the gas-phase dissociative electron attachment e⁻ + SiHClBrI → SiHClBr + I⁻ by PBE0-D3(BJ)//ωB97X-D3(BJ) (remark: not checked against measurements) -> thermochemical threshold energy at 0 K 0.10 eV
rutile TiO2 with 1 Sn for Ti in 8 formula units, (101) film clamped to the lattice of SnO2, space group P1, the ideal rutile cell's axes, single domain at 0 K and fixed strain by PBEsol (remark: the same calculation in r2SCAN+rVV10 missed its lab check; for one orientation of the dopants; the cell is polar, so this may be a frozen ferroelectric's response; undoped rutile TiO2 comes out much too soft) -> permittivity between fields of ±1 MV/cm (normal to the film) 104, polarization induced by 1 MV/cm (normal to the film, in the stiffer sense) 9.04 μC/cm², energy density stored at 1 MV/cm (normal to the film, in the stiffer sense) 4.49 J/cm³
methylated amorphous SiO<sub>2</sub> with 2.8 Si-CH<sub>3</sub>/nm² and 1.4 OH/nm² (model of SiOCH), reaction [C5H8O2]H* + RuO4 → [C5H8O2]ORuO2(OH)* at a full inhibitor layer of pivalic acid (bound by tBuCOOH + OH* → C5H9O2* + H2O; 0.7 per nm²), cell footprint 1.45 nm², gas pressure set to 10 Pa by transition-state theory on r²SCAN+rVV10 (remark: not checked against measurements; one patch of a glass that a learned potential made; the slab may have a lower form; with estimated vibrations) -> Arrhenius activation energy of the reaction from the adsorbed state (250 °C) 1.13 eV, log10 of the prefactor of the reaction from the adsorbed state in s⁻¹ (250 °C) 11.6, log10 of the rate constant of the reaction from the adsorbed state in s⁻¹ (250 °C) 0.7, log10 of the reverse rate constant in s⁻¹ (250 °C) -4.6, log10 of the reaction probability per collision (250 °C) -9.9
rutile SnO<sub>2</sub> (space group P4<sub>2</sub>/mnm), Sc<sub>Sn</sub>, direction-averaged, defect charge -1, carrier-phonon scattering not included by PBEsol (partly with r²SCAN force constants) + T-matrix and Boltzmann transport (remark: the same calculation in r2SCAN missed its lab check on dopants that give free carriers; the defect's scattering is probably a little low) -> lattice thermal conductivity at 300 K (1e17 defects/cm³) 38.4 W/(m K), lattice thermal conductivity at 300 K (1e18 defects/cm³) 38.3 W/(m K), lattice thermal conductivity at 300 K (1e19 defects/cm³) 37.9 W/(m K), lattice thermal conductivity at 300 K (1e20 defects/cm³) 34.4 W/(m K), lattice thermal conductivity at 300 K (1e21 defects/cm³) 22.0 W/(m K)
GaAl<sub>7</sub>N<sub>8</sub> (space group Cm), H<sub>N</sub>, ordered alloy, site 4b, coordination 3 Al + 1 Ga, mean host bond length 1.90 Å by r²SCAN with HSE06 band edges (remark: the host's gap may be too narrow) -> transition level above valence band (+2/0) 2.94 eV, transition level below conduction band (+2/0) 2.29 eV, transition level above valence band (0/-1) 4.47 eV, transition level below conduction band (0/-1) 0.76 eV
symmetric tilt grain boundary (1 0 11)[010] of C11b-type MoSi<sub>2</sub> by PBEsol + Landauer transport (remark: the same calculation in r2SCAN missed its lab check on pure metals' clean boundaries; sensitive to the cell, as the crystal has few channels) -> specific resistance 12.0 fΩ m², mean electron reflection probability 64.0 %, Landauer conductance per area 0.05321 ×10¹⁵ S/m²
Ir (space group Fm-3m), freestanding 0.41-nm-thick (110)-oriented thin film, 3 ML thick by PBEsol + non-self-consistent spin-orbit coupling on rescaled r²SCAN geometries -> density of states at the Fermi level 1.33 states/(eV atom)
180° wall with an (110) wall plane in the polar o-phase (Pca2_1) of ZrO<sub>2</sub>, a twin that exchanges a and b, by the operation (b,-a,-c) by LDA on r²SCAN+rVV10 geometries (remark: not checked against measurements; the cell's two walls differ) -> wall energy 514.6 mJ/m², barrier for the whole wall to move one step (with oxygen staying in its cation tetrahedron) 19.0 mJ/m²
interstitial O at the Σ7 (321)[-111] symmetric tilt grain boundary in CsCl-type NiAl, number of solute atoms per unit GB area = 3.26 nm⁻² by r2SCAN (remark: the solute changed the boundary's structure) -> shortest O-Al distance 1.83 Å, shortest O-Ni distance 1.92 Å, Bader charge of the O solute -1.72 e, expansion normal to the boundary, relative to the clean one 0.33 Å
dimer-reconstructed Si(100)-(2×1) surface with each dimer atom capped by one F, etch step (*Si)2(*SiF)Si• + HBr(g) → (*Si)2(*SiF)SiBr + H(g) (the dangling bond taking Br from HBr), 1.18 nm² surface cell by HSE06-D3(BJ)//r²SCAN+rVV10 with a ωB97M-V cluster correction (remark: r2SCAN+rVV10 missed its lab check on barriers; semilocal DFT tends to lower or remove radicals' barriers) -> activation barrier (from the adsorbed state) 0.84 eV, transition-state energy (relative to the separated reactants) 0.53 eV, reverse barrier (from the adsorbed products) 0.26 eV, overall barrier (largest rise from any state to a later one, desorption included) 0.84 eV
a-In–Ga–Zn–O with cation ratio In:Ga:Zn = 10:1:1, O atom (of a hydroxyl; neighbours In at 2.17 Å (which has 5 O), In at 2.20 Å (6 O), In at 2.31 Å (6 O); H at 0.971 Å; 0.97 Å from the defect) at interstitial H (charge -1; as a hydroxyl; nearest metals In at 2.5 Å, In at 2.6 Å, In at 2.8 Å, In at 2.8 Å and Zn at 3.4 Å) by HSE06 ΔSCF on r²SCAN geometries (remark: a learned potential made the glass; it may ionize in a larger cell; metals trap two of the electrons, and in HSE06 such forms are almost never as stable as charge +1; without the cell's charged background, about 0.2 eV higher per unit of positive charge) -> core-level O 1s binding-energy shift (relative to its element's mean in the defect-free film) 2.02 eV
the gas-phase dissociative ionization e⁻ + Hf(OMe)4(CO) → Hf(OMe)3(CO)⁺ + OCH3 + 2 e⁻ by B2GP-PLYP-D3(BJ)//ωB97X-D3(BJ) (remark: not checked against measurements) -> thermochemical threshold energy at 0 K 9.98 eV
bare Si0.5Ge0.5(100), with buckled dimers (p(2×2)) versus amorphous SiO2 with 4.1 OH per nm², initial uptake of B2H6 with no inhibitor, gas-phase precursor at a pressure of 10 Pa by transition-state theory on r²SCAN+rVV10 (no better than guessing on published processes) (remark: this method missed its lab check on sticking probabilities; first steps on ideal surfaces, not a film's selectivity; one patch of a glass that a learned potential made; the limits are for a further step that takes 1 s or no time; the slab has a lower form; this approach missed its lab check on selectivity; uptake on bare SiGe may be too low) -> lower limit of log10 of the uptake rate on bare SiGe over that on SiO2 (400 °C) 2.3, lower limit of log10 of the uptake rate on bare SiGe over that on SiO2 (500 °C) 0.4, lower limit of log10 of the uptake rate on bare SiGe over that on SiO2 (600 °C) -1.1, upper limit of log10 of the uptake rate on bare SiGe over that on SiO2 (400 °C) 6.0, upper limit of log10 of the uptake rate on bare SiGe over that on SiO2 (500 °C) 5.2, upper limit of log10 of the uptake rate on bare SiGe over that on SiO2 (600 °C) 4.6
wurtzite AlN with Sc on 33.3% of the cation sites, (0001) film at +3% biaxial strain, one quasi-random Al32Sc16N48 cell, uniform polarization reversal through the layered hexagonal structure by PBEsol -> spontaneous polarization (half the charge switched along c) 79.5 μC/cm²
a 4-layer stack of MoS2 in AbA BcB CaC AbA stacking, sites lettered from the bottom, anions in capitals, doped by two symmetric gates, carriers at 300 K, atoms held fixed by rev-vdW-DF2 with spin-orbit coupling (remark: not checked against measurements) -> share of the carriers on layer 1 from the bottom with 0.3×10¹³ electrons per cm² 0.34, share of the carriers on layer 2 from the bottom with 0.3×10¹³ electrons per cm² 0.40, share of the carriers on layer 3 from the bottom with 0.3×10¹³ electrons per cm² 0.21, share of the carriers on layer 4 from the bottom with 0.3×10¹³ electrons per cm² 0.05, share of the carriers on layer 1 from the bottom with 1×10¹³ electrons per cm² 0.33, share of the carriers on layer 2 from the bottom with 1×10¹³ electrons per cm² 0.37
La-doped wurtzite AlN with La on 8.33% of cation sites, fully relaxed, one Al<sub>44</sub>La<sub>4</sub>N<sub>48</sub> SQS, uniform switching through the layered hexagonal (P6_3/mmc) structure by r2SCAN (remark: not checked against measurements) -> switching barrier 282.6 meV per formula unit, energy of the reversed state relative to the start, with the dopants left in place 1.0 meV per formula unit, spontaneous polarization (half the charge switched along c) 127.0 μC/cm²
isolated system of one neutral fluorine atom and one neutral indium atom, most stable electronic state found, E = 0 for the dissociated atoms by scalar-relativistic Hartree-Fock (remark: not checked against measurements) -> interaction energy (1.1 Å apart) 45.68 eV, interaction energy (1.2 Å apart) 26.35 eV, interaction energy (1.3 Å apart) 14.03 eV, interaction energy (1.4 Å apart) 6.394 eV, interaction energy (1.5 Å apart) 1.767 eV, interaction energy (1.6 Å apart) -0.955 eV
wurtzite-type AlN, (0001) layer, -1% biaxial strain, lowest polarization-inversion path found with no constraint on the path, 48 formula units by PBEsol (remark: not checked against measurements) -> switching barrier 99.2 meV per formula unit
α-Al<sub>2</sub>O<sub>3</sub> (space group R-3c), S diffusing interstitially, path: the lowest for long-range travel, charge -2 by PBEsol (remark: a rival form or path lies close; not checked against measurements) -> migration volume (positive if pressure raises the barrier) -1.7 Å³, slope of the migration barrier with tensile biaxial strain in the (001) plane 65 meV/%, slope of the migration barrier with tensile strain under uniaxial stress along [100] (minimum over orientations) -34 meV/%, slope of the migration barrier with tensile strain under uniaxial stress along [100] (maximum over orientations) 110 meV/%
AbA BcB-stacked MoSe<sub>2</sub> bilayer at 0° twist, vertical pressure P<sub>z</sub> = 8 GPa, site labels in bottom-up order, uppercase anions by HSE06 on r²SCAN+rVV10 geometries (remark: not checked against measurements) -> valence band maximum relative to the vacuum above (at Γ) -5.082 eV, share of the valence band maximum on layer 1 from the bottom 46 %, share of the valence band maximum on layer 2 from the bottom 54 %, conduction band minimum relative to the vacuum above (at K) -4.033 eV, share of the conduction band minimum on layer 1 from the bottom 100 %, share of the conduction band minimum on layer 2 from the bottom 0.00 %
Zr<sub>2</sub>Al<sub>2</sub>O<sub>7</sub> in the amorphous state, reaction Zr-O + H2O → Zr-OH + H-O of one molecule with one Zr-O bond, single site chosen for a low-energy product: bond length 1.97 Å, Zr under attack bound to 6 O, departing O bound to 3 Zr with angles of 104° and 146° to that bond by rev-vdW-DF2 on r²SCAN+rVV10 geometries (remark: the same calculation in r2SCAN+rVV10 missed its lab check on reaction energies; a learned potential made the glass; other bonds change too; the search is unsure in glasses with a metal; the molecule splits at another bond first; the attacked bond doesn't fully break) -> reaction energy (from the free gas and the empty glass, negative if favourable) -0.81 eV
Ni2Si (space group Pnma), Co on Si's site by r2SCAN (remark: not checked against measurements) -> formation energy relative to that of Co's most stable site (extreme Ni-rich limit, where a native defect costs no energy) 0.00 eV, formation energy relative to that of Co's most stable site (extreme Si-rich limit, where a native defect costs no energy) 3.16 eV, formation energy relative to that of Co's most stable site (chemical potentials midway between their two extremes) 1.48 eV
InGaZnO<sub>4</sub> in the amorphous state, In atom (with a share of the trapped electrons; neighbours O at 2.11, 2.18, 2.49 and 2.52 Å; nearest metal Ga at 2.72 Å; 3.25 Å from the defect) at interstitial H (charge -1; as a hydroxyl; nearest metals Ga at 2.6 Å, Zn at 2.6 Å, Zn at 2.7 Å, In at 3.0 Å and Ga at 3.2 Å) by HSE06 on r²SCAN geometries (remark: such values missed their lab check, which had only other elements; a learned potential made the glass; it may ionize in a larger cell; metals trap two of the electrons, and in HSE06 such forms are almost never as stable as charge +1; includes a lasting rearrangement of the glass) -> quadrupole coupling C_Q of ¹¹⁵In -399 MHz, field-gradient asymmetry η 0.71
gas-phase ion-pair formation e⁻ + SiMe2(OEt) → SiMe(OEt)⁺ + CH3⁻ + e⁻ by r²SCAN-D4//ωB97X-D3(BJ) (remark: not checked against measurements) -> thermochemical threshold energy at 0 K 9.96 eV
CaF<sub>2</sub>(111) surface (space group Fm-3m), fluorite phase, 15.7 Å slab model, atomic positions optimized in a (1×1) cell, cleaved between atomic layers separated by 1.57 Å, each face ending in fluorine by r2SCAN (remark: may be a surface state) -> depth of the highest filled level below the vacuum level 8.50 eV
bare (0001)-oriented β-Si<sub>3</sub>N<sub>4</sub> surface, surface Si atom (bonded to 3 N, and to C of the adsorbate; 0.3 Å below the adsorbate-free surface's top heavy atom; one of 2 alike) beside intact adsorbed AlMe3, surface coverage 0.67 nm⁻² by r²SCAN ΔSCF on r²SCAN+rVV10 geometries (remark: its lab check passed, but had no case like this; the surface is metastable, as it has a lower form; at best metastable, as a reacted form is lower) -> core-level Si 2p3/2 binding energy (from the vacuum level of the adsorbate-free surface, calibrated to one measured line) 106.72 eV, core-level Si 2p3/2 binding-energy shift (relative to the substrate's own line) -0.09 eV, initial-state part of the Si 2p3/2 shift (relative to the substrate's own line) -0.08 eV, final-state (screening) part of the Si 2p3/2 shift (relative to the substrate's own line) -0.01 eV
Ga<sub>2</sub>O<sub>3</sub> in the amorphous state, O atom (bonded to 3 Ga at 1.81 to 1.90 Å), defect-free quenched configuration #4 by r2SCAN (remark: such values missed their lab check; a learned potential made the glass) -> quadrupole coupling C_Q of ¹⁷O 5.19 MHz, field-gradient asymmetry η 0.27
Si-Si scission by HF<sub>2</sub>⁻(aq) (Si model cluster: Si(OH)<sub>3</sub>-SiH<sub>3</sub>), 3 added explicit waters, c(etchant) = 1 mol/L, associative path instead of the lowest path located by ωB97M-V/SMD//B3LYP-D4 (remark: this method missed its lab check) -> Gibbs energy barrier at 25 °C (largest rise from the reactants or any minimum reached first) 55.5 kJ/mol
MeOH adsorbed on amorphous HfO2 with 6.7 OH per nm², associative (non-dissociative) adsorption at 0.84 nm⁻² by r²SCAN+rVV10 (remark: one small patch, and a learned potential made the glass) -> shortest bond from adsorbate O to surface Hf 2.29 Å, shortest hydrogen bond (O-H···O, from the adsorbate's H to the acceptor) 1.69 Å, largest change in O-H bond length on adsorption 0.041 Å, largest change in C-O bond length on adsorption 0.009 Å, largest change in C-H bond length on adsorption -0.003 Å
amorphous In-Ga oxide (In:Ga = 1:5), interstitial H (charge 0; with a neutral H atom or a hole on O) by LAK on r²SCAN geometries (remark: not checked against measurements; a learned potential made the glass; such forms are almost never the stable ones; most sites aren't minima in HSE06) -> standard deviation of the whole ESR pattern from In, Ga and H hyperfine splittings (mean over 5 sites) 23.2 mT, standard deviation of the whole ESR pattern from In, Ga and H hyperfine splittings (lowest of 5 sites) 21.5 mT, standard deviation of the whole ESR pattern from In, Ga and H hyperfine splittings (highest of 5 sites) 24.8 mT, scatter (1σ) of the standard deviation of the whole ESR pattern from In, Ga and H hyperfine splittings (over 5 sites) 1.4 mT
the reaction Ta(HF)(NH)F4* → Ta(NH)F4* + HF* on N-terminated ε-TaN(10-11) by harmonic transition-state theory on rev-vdW-DF2 (remark: this method missed its lab check on barriers; a bond is so stretched that an adsorbate may be little more than its pieces; freeing the products takes more than this barrier; no saddle was found on the path; a reactant or product has no intact minimum) -> log10 of the forward rate constant in s⁻¹ (200 °C) 13.0, log10 of the forward rate constant in s⁻¹ (300 °C) 13.1, log10 of the forward rate constant in s⁻¹ (400 °C) 13.1
reaction C<sub>2</sub>H<sub>2</sub>* + O* → CHC* + OH* on the Mo(321) surface by rev-vdW-DF2 -> C-H distance in the transition state (breaking bond) 1.43 Å, H-O distance in the transition state (forming bond) 1.29 Å, magnitude of the transition state's imaginary frequency (rigid slab) 1526 cm-1, net Bader charge on the adsorbate in the transition state -2.13 e, zero-point correction to the forward barrier -0.12 eV